{"compound": "bilayer of GaSe-type Ga2SSe (S-Ga-Ga-Se from the bottom) sliding from AbbA BaaB to AbbA CbbC stacking", "system": "stacking order: bottom → top, anions: uppercase", "method": "rev-vdW-DF2", "remark": "not checked against measurements", "lattice parameter fixed to that of the isolated monolayer [Å]": 3.693, "change in the electrostatic potential step (top vacuum minus bottom vacuum) [mV]": -0.5, "out-of-plane 2D switchable polarisation (magnitude of ΔP_z/2) [pC/m]": 0.002}
{"compound": "wurtzite aluminum nitride", "space_group": "P63mc", "system": "Ag on the Al site, charge -1, spin 1/2, about C3v symmetry, nucleus: Al with 4 N at 1.89 to 1.91 Å, 7.09 Å from the atom with the most spin", "method": "HSE06", "remark": "the isotropic part lacks core polarization", "isotropic ²⁷Al HFCC [MHz]": 6.81, "axial part b of the aluminum-27 hyperfine interaction (A∥ = A_iso + 2b) [MHz]": 1.02}
{"compound": "I-covered W(110) at a coverage of 7.1 I atoms/nm², starting from the clean surface", "system": "reaction HI(g) → I(surface) + 1/2 H2(g), cell area 0.85 nm²", "method": "r2SCAN+rVV10", "remark": "this method missed its lab check", "average reaction energy from zero to this coverage [eV]": -2.25}
{"compound": "the reaction CoH(PF3)4* → Co(PF3)4* + H* on Co/Si-terminated CoSi(100) precovered with 6.4 Cl per nm²", "system": "1.56 nm² cell", "method": "rev-vdW-DF2", "stretched Co-H bond length in the TS geometry (bond breaking) [Å]": 2.46, "magnitude of the imaginary vibrational wavenumber at the saddle point, slab kept rigid [cm-1]": 9, "net charge on the adsorbate at the saddle point (Bader partitioning) [e]": -0.44, "ZPE(TS) − ZPE(reactant state) [eV]": -0.04}